## Cl₂CuMg₂O₂ (space group I4/mmm)
r²SCAN results
cell volume per atom: 15.6 A^3/atom

## LiSbO2 (space group C2/c)
r2SCAN+rVV10 results
D_calc: 4.89 g cm⁻³
crystal binding energy relative to isolated atoms: 4.25 eV per atom

## Cl₆W (space group R3̄)
HSE results
theoretical bandgap: 2.64 eV

## BaCs₄O₁₂U₃ (space group Im3̄m)
HSE results
theoretical smallest valence-to-conduction band separation at the same k-point: 3.64 eV

## Sc₃Tl (space group Pm3̄m)
r²SCAN results
net spin moment: 0.48 μB/atom

## MnO₆Te₂Tl₂ (space group R3̄m)
r²SCAN results
maximum on-site magnetic moment: 4.24 Bohr magnetons
magnetization: 0.00 T
energy of the lowest non-ferromagnetic order relative to the ferromagnetic state: -10 meV per magnetic atom

## cubic perovskite CsCaCl3 (space group Pm-3m)
HSE results
theoretical bandgap: 6.86 eV

## Na3InCl6 (space group P63/mcm)
r2SCAN+rVV10 results
net spin moment: 0.00 μB/atom

## FLiO₅V₂ (space group Cm)
r2SCAN+U results
net spin moment: 0.00 μB/atom

## BaMg₅Sb₄ (space group P3̄m1)
HSE results
theoretical smallest valence-to-conduction band separation at the same k-point: 1.64 eV

## Cr3Mn4C3 (space group P63mc), no spin
GGA-PBE results
shear modulus: 125 GPa
Young's modulus E: 331 GPa

## Cu₃HfNaSe₄ (space group P4̄3m)
HSE results
E_f: -0.86 eV per atom

## Rb2O (space group P-6)
DD-r2SCANH with spin-orbit coupling results
offset of the lowest direct gap above the band gap computed with DD-r²SCANH: 0.02 eV

## BiIO₂Pb (space group I4mm)
HSE results
E_f: -1.05 eV per atom

## orthorhombic FeLuO₃ (space group Pnma), pair: Fe Lu
PET-OMATPES, in a cluster expansion on structures that the potential relaxed and DFT didn't results
remark: or higher
order–disorder T_c (MLIP cluster expansion): 4000 K
complete disordering temperature (MLIP-based cluster expansion): 4000 K

## W5SiB2 (space group I4/mcm)
GGA-PBE results
D_calc: 15.71 g cm⁻³
energy relative to competing phases: -8 meV/atom
crystal binding energy relative to isolated atoms: 7.65 eV per atom
density of states at the Fermi level: 0.53 per eV per atom